Computed values

compound, case, functional, remark, segregation energy from the same sort of site in bulk RuAl (negative if bound) (most stable site) [eV]
interstitially O-doped Σ9 (221)[1-10] STGB in RuAl (structure type CsCl), solute concentration per unit boundary area: 1.25 nm⁻², GGA-PBEsol, not checked against measurements, -1.31